O-terminated TiN(111) (a complete O layer on the sites of the next N layer, H on a third of the O) carrying the product of O-H* + WF6 → O-WF5* + HF, reaction WF5* + H2 → WHF4* + HF, 0.93 nm² supercell, gas pressure 10 Pa / transition-state theory on r2SCAN+rVV10 (remark: not checked against measurements) / log10 of the net rate per site in s⁻¹ at 150 °C, ignoring competing reactions -18.2 / log10 of the net rate per site in s⁻¹ at 250 °C, ignoring competing reactions -14.2 / log10 of the net rate per site in s⁻¹ at 350 °C, ignoring competing reactions -11.6 / log10 of the net rate per site in s⁻¹ at 450 °C, ignoring competing reactions -9.6
bare Ru(0001), reaction Al(iBu)3 → C12H26Al* + H* (by C-H scission; Al(iBu)3 = triisobutylaluminium) at a full inhibitor layer of butanethiol (bound by BuSH → C4H9S* + ½ H2; 5.7 per nm²), less one molecule per cell,, 1.57 nm² cell, gas at 10 Pa / transition-state theory on rev-vdW-DF2//r2SCAN+rVV10 (remark: not checked against measurements; an unconfirmed saddle; assumes that the H is carried off; with estimated vibrations) / log10 of the net rate per site in s⁻¹ at 150 °C, ignoring competing reactions -4.0 / log10 of the net rate per site in s⁻¹ at 250 °C, ignoring competing reactions -3.7 / log10 of the net rate per site in s⁻¹ at 350 °C, ignoring competing reactions -3.5
amorphous SiO2 with 4.1 OH per nm², reaction O-H* + Mo(MeCp)(CO)2(NO) → O-Mo(CO)2(NO)* + MeCpH (Mo(MeCp)(CO)2(NO) = dicarbonyl(methylcyclopentadienyl)(nitrosyl)molybdenum) at a full inhibitor layer of bis(dimethylamino)dimethylsilane (bound by SiMe2(NMe2)2 + H* → SiC4H12N* + C2H7N; 2.1 per nm²), less one molecule per cell,, 1.45 nm² cell, gas at 10 Pa / transition-state theory on optB88-vdW//r2SCAN+rVV10 (remark: not checked against measurements; a higher saddle may lie on the way; an unconfirmed saddle; one patch of a glass that a learned potential made; the reference layer relaxed to a lower form; the slab has a lower form; with estimated vibrations) / log10 of the net rate per site in s⁻¹ at 150 °C, ignoring competing reactions -11.3 / log10 of the net rate per site in s⁻¹ at 250 °C, ignoring competing reactions -9.5 / log10 of the net rate per site in s⁻¹ at 350 °C, ignoring competing reactions -8.3
a-HfO2 with an OH site density of 6.7 sites/nm², reaction O-H* + HfCl4 → O-HfCl3* + HCl at a full inhibitor layer of FC6H4NH2 (bound by FC6H4NH2 + OH* → C6H5NF* + H2O; 3.3 per nm²), less one molecule per cell,, 1.19 nm² supercell, gas pressure 10 Pa / transition-state theory on ωB97M-V//r2SCAN+rVV10 (remark: not checked against measurements; one patch of a glass that a learned potential made; with estimated vibrations) / log10 of the net rate per site in s⁻¹ at 150 °C, ignoring competing reactions -7.8 / log10 of the net rate per site in s⁻¹ at 250 °C, ignoring competing reactions -3.8 / log10 of the net rate per site in s⁻¹ at 350 °C, ignoring competing reactions -1.1
Cu(111) (clean surface), reaction Si(NCO)4 → Si(NCO)3* + NCO* at a full inhibitor layer of aniline (bound by aniline → C6H6N* + ½ H2; 5.4 per nm²), less one molecule per cell,, 1.48 nm² supercell, gas pressure 10 Pa / transition-state theory on rev-vdW-DF2//r2SCAN+rVV10 (remark: not checked against measurements; a higher saddle may lie on the way; a surface atom is drawn up, over an unknown barrier; an unconfirmed saddle; the product can fall back, so it assumes a further step that takes 1 s; with estimated vibrations) / log10 of the net rate per site in s⁻¹ at 150 °C, ignoring competing reactions -35.3 / log10 of the net rate per site in s⁻¹ at 250 °C, ignoring competing reactions -31.3 / log10 of the net rate per site in s⁻¹ at 350 °C, ignoring competing reactions -28.6
W(110) (clean surface), reaction [C4H9S]* + Ta(NtBu)(NMe2)3 → NMe2* + [C4H9S]Ta(NtBu)(NMe2)2 (Ta(NtBu)(NMe2)3 = (tert-butylimido)tris(dimethylamido)tantalum) at a full inhibitor layer of butanethiol (bound by BuSH → C4H9S* + ½ H2; 6.1 per nm²), 1.48 nm² supercell, gas pressure 10 Pa / transition-state theory on optB88-vdW//r2SCAN+rVV10 (remark: not checked against measurements; an inhibitor lifts off the surface, over an unknown barrier; from a constrained structure, not a true saddle; the final products' energy is unknown; with estimated vibrations) / log10 of the net rate per site in s⁻¹ at 150 °C, ignoring competing reactions -107.1 / log10 of the net rate per site in s⁻¹ at 250 °C, ignoring competing reactions -87.9 / log10 of the net rate per site in s⁻¹ at 350 °C, ignoring competing reactions -74.9
Mo(110) (clean surface), reaction AlCl3 → AlCl2* + Cl* at a full inhibitor layer of butanethiol (bound by BuSH → C4H9S* + ½ H2; 5.9 per nm²), 1.54 nm² supercell, gas pressure 10 Pa / transition-state theory on optB88-vdW//r2SCAN+rVV10 (remark: not checked against measurements; from a constrained structure, not a true saddle; other bonds change too; the inhibitors move aside, over an unknown barrier; the top may be a constrained point on the way into the layer; with estimated vibrations) / log10 of the net rate per site in s⁻¹ at 150 °C, ignoring competing reactions -27.8 / log10 of the net rate per site in s⁻¹ at 250 °C, ignoring competing reactions -22.4 / log10 of the net rate per site in s⁻¹ at 350 °C, ignoring competing reactions -18.7